First-principles data

Formula & Case & Theory & Remark & Stable defect charge at E$_{F}$ − E$_{V}$ = 0, with E$_{V}$ that of a-Al$_{2}$O$_{3}$ [e] & Most stable charge state when E$_{F}$ lies at the CBM of a-Al$_{2}$O$_{3}$ [e] \\
\hline
O vacancy with extra NH, near the a-Al$_{2}$O$_{3}$/a-SiO$_{2}$ interface & 0.6 Å from interface 1 on the amorphous Al$_{2}$O$_{3}$ side & DFT-r2SCAN & one site in one model; shallow levels aren't counted & 1 & 0.00 \\